Mn10Tb3Na23O36 (space group No. 1); r2SCAN+U; formation enthalpy -2.1 eV/atom
K2MnAs (space group P4/nmm); r²SCAN; formation enthalpy -0.5 eV/atom
Fe2Tl7F11 (space group No. 44); r2SCAN+U; formation enthalpy -2.1 eV/atom
Ta2Hf4O13 (space group No. 46); r²SCAN; formation enthalpy -3.5 eV/atom
YBa2O3Cl (space group No. 129); r²SCAN; formation enthalpy -3.3 eV/atom
Pb2OsY2La4 (space group No. 71); r²SCAN; formation enthalpy -0.4 eV/atom
CaTa2O6 (space group P4/mmm); r²SCAN; formation enthalpy -3.2 eV/atom
KVF3 (space group P63/mmc); r2SCAN+U; formation enthalpy -3.0 eV/atom
Mo3Se4Cl4 (space group No. 156); r2SCAN+rVV10; formation enthalpy -1.0 eV/atom
NiPdPt (space group Pmmm); GGA-PBE; formation enthalpy 0.0 eV/atom
Sn4Rh6K (space group No. 187); r²SCAN; formation enthalpy -0.3 eV/atom
GdCsSiO4 (space group No. 82); r²SCAN; formation enthalpy -3.0 eV/atom
Ag2NaF4 (space group No. 139); r²SCAN; formation enthalpy -1.7 eV/atom
2H-NbS2 (space group P63/mmc); r2SCAN+D4; formation enthalpy -1.2 eV/atom [expt.: NbS2 (phase not stated): formation enthalpy -356 kJ/mol (298.15 K)]
Os2LiKO6 (space group No. 194); r²SCAN; formation enthalpy -1.5 eV/atom
BaZn2 (space group P6/mmm); r²SCAN; formation enthalpy -0.2 eV/atom